Crystal  Space group  Case  Theory  Remark  Result
amorphous InGaZnO4 (cooled at 3 K/ps)  -  H atom (neighbours Ga at 1.58 Å (which has 4 O), Zn at 2.01 Å (4 O); nearest O at 2.41 and 2.49 Å) at interstitial H (charge -1; as H on metal; nearest metals Ga at 1.6 Å, Zn at 2.0 Å, Zn at 2.4 Å, Ga at 3.1 Å and Zn at 3.1 Å)  HSE06 on r²SCAN geometries  such values missed their lab check, which had only other elements; a learned potential made the glass; usually not the lowest form at this charge  quadrupole coupling C_Q of ²H 0.079 MHz; field-gradient asymmetry η 0.12
freestanding (101)-oriented HfO2 thin film 8 cation layers thick, cut from the ferroelectric orthorhombic Pca2_1 phase  -  polar axis [001], positive face: F⁻ added, negative face: O → F, 1 each per 36 Å²  r²SCAN on r²SCAN+rVV10 geometries  not checked against measurements  surface energy (mean of both faces, relative to the crystal and free HF and H2O at 0 K) 1.13 J/m2; energy relative to the bulk monoclinic (P21/c) phase and free HF and H2O at 0 K 382.7 meV per cation; energy of the crystal that it was cut from relative to the bulk monoclinic (P21/c) phase 61.7 meV per cation; energy change from the bare film (per pair of charges put on the faces, taking up HF and giving off H2O, negative if favorable) -4.396 eV; vacuum level at the polarization's positive face minus that at its negative face -0.61 eV
alpha-quartz O2Si  -  F-P pair (F_{i}–P_{Si}), charge +1, spin 1/2, about C1 symmetry, nucleus: O with 2 Si at 1.60 to 1.61 Å, 2.58 Å from the atom with the most spin  r²SCAN on HSE06 geometries  HSE06, which gave the structure, may spread the hole too far  quadrupole coupling eQVzz/h of ¹⁷O -4.98 MHz; net spin on the atom (in its Voronoi cell) 0.037 electrons
F at the coincidence interface of Rh(111) with cubic (3C) SiC(111) terminated by Si  -  one impurity atom per 0.75 nm², near-coincidence match of 4:3 surface cells, in-plane rotation 30°, misfit accommodated by straining SiC 0.7% and 0.7%  DFT-PBEsol  the same calculation in r2SCAN missed its lab check; an idealized interface, with no sites tried inside the SiC; the conductor would break within itself first  Rice-Wang change in the work of separation per solute atom (negative if embrittling) (solute on the Rh fracture surface) -1.83 eV
tetragonal Cu2LaSn2  P4/nmm  after r2SCAN structural relaxation  HSE06 + Boltzmann transport with a constant relaxation time  the same calculation in r2SCAN missed its lab check on Hall coefficients for a constant mean free path  ordinary weak-field Hall coefficient at 295 K (negative if electron-like) (field along a) 2.73 ×10⁻¹⁰ m³/C; ordinary weak-field Hall coefficient at 295 K (negative if electron-like) (field along c) 1.79 ×10⁻¹⁰ m³/C; ordinary weak-field Hall coefficient at 295 K (negative if electron-like) (averaged over directions) 2.42 ×10⁻¹⁰ m³/C
C2H6* on O-precovered Ru(0001), 11.8 O nm⁻²  -  simulation cell of 1.02 nm² in the surface plane  rev-vdW-DF2  this method missed its lab check on clean surfaces  adsorption energy (negative if bound) -0.24 eV; change in adsorption energy from the clean surface (positive if weaker) 0.03 eV